DFT results

trigonal RuPoBr6 (space group P-31c, #163) by r²SCAN+rVV10 -> volume 30.8 Å³/atom
triclinic sodium tetratungstate (space group P-1, #2) by r2SCAN -> volume 13.2 Å³/atom
monoclinic CuTa2B2 (space group C2/m, #12) by r2SCAN -> volume 11.3 Å³/atom
triclinic AuMnF3 (space group P1, #1) by r²SCAN+U -> volume 13.7 Å³/atom
cubic ZnPd2Ni (space group Fm-3m, #225), (102) surface by r2SCAN -> work function 4.49 eV
monoclinic MnCoYO5 (space group C2/c, #15) by r²SCAN+U -> net magnetic moment 0.12 μB/atom
monoclinic RuInSrO5 (space group C2/c, #15) by r²SCAN+rVV10 -> density 5.49 g/cm³, energy above competing phases 58 meV/atom, cohesive energy 5.12 eV/atom
AlB2-type gadolinium diboride by r2SCAN -> volume 12.4 Å³/atom
hexagonal Zr4Sc3S7 (space group P-6, #174) by r²SCAN+rVV10 -> shear modulus 89 GPa, Young's modulus 217 GPa
Ba5C2F2 (space group I4/mmm) by r2SCAN -> volume 37.6 Å³/atom
monoclinic Cs5GeO3N2H3 (space group Pc, #7) by r2SCAN -> net magnetic moment 0.00 μB/atom
Ga2SiN3 (space group C2/m) by r2SCAN -> density 4.96 g/cm³, energy above competing phases 129 meV/atom, cohesive energy 4.85 eV/atom
cubic ThMnN3 (space group Pm-3m, #221) by PBEsol -> net magnetic moment 0.00 μB/atom
TeO2F2 (space group I41md) by HSE06 -> calculated band gap 2.76 eV
rhombohedral CuCo4C4 (space group R3m, #160) by r2SCAN (remark: the magnetic order is undecided) -> net magnetic moment 0.79 μB/atom
trigonal LaSr2O3 (space group P-3m1, #164) by r2SCAN -> formation energy -2.97 eV/atom
Heusler SnFeNi2, double counting: fixed, bands: r2scan, kelvin: 600 by r²SCAN+DMFT at 600 K with a fixed double counting -> magnetic ions' share of the states at the poorer edge of the gap by DMFT, taken as 0 if there is no gap or a wide band sets it 0.00 %, mean lasting moment of the Fe atoms by DMFT 2.52 μB
calcite-type FeBO3 (space group R-3c) by r²SCAN+U -> density 4.23 g/cm³; vs measured: density = 4.28 g/cm³ (trigonal, 298 K, X-ray density)
Ti5VCrBi (space group R3m) by PBEsol -> bulk modulus 125 GPa
BiZn2RhO5 (space group Cmmm) by r²SCAN+rVV10 -> density 7.84 g/cm³, energy above competing phases 109 meV/atom, cohesive energy 4.17 eV/atom, states at Fermi level 0.28 per eV per atom
monoclinic Mg4Y2C3Se (space group P2/c, #13) by r2SCAN -> formation energy -0.48 eV/atom
orthorhombic AlBeBO4 (space group Pnma, #62) by r2SCAN -> formation energy -2.88 eV/atom
monoclinic In2NiSb3 (space group P2, #3) by r²SCAN+rVV10 -> net magnetic moment 0.00 μB/atom
orthorhombic AlGe3N5 (space group Pmn21, #31) by r2SCAN -> net magnetic moment 0.00 μB/atom
monoclinic Fe2CuTlSe2S2 (space group Pm, #6) by r2SCAN -> density 5.00 g/cm³, cohesive energy 3.75 eV/atom
cubic CoMnAs (space group F-43m, #216), (110) surface by r2SCAN -> work function 4.45 eV
Ba3YN3 (space group Cm) by r2SCAN -> volume 27.6 Å³/atom
tetragonal RuCoBaO5 (space group P42/mmc, #131) by r2SCAN -> largest atomic moment 1.51 μB, magnetisation 0.00 T, lead of parallel spins over the best other order -156.9 meV per magnetic atom
HgBeSe2 (space group P42/m) by r²SCAN+rVV10 -> formation energy -0.49 eV/atom
hexagonal Pt3Ni2Th (space group P6/mmm, #191) by r2SCAN -> net magnetic moment 0.00 μB/atom
monoclinic NbSc2O5 (space group C2/m, #12) by r2SCAN -> volume 12.7 Å³/atom
orthorhombic CdSiAsP (space group I212121, #24) by HSE06 -> calculated band gap 1.86 eV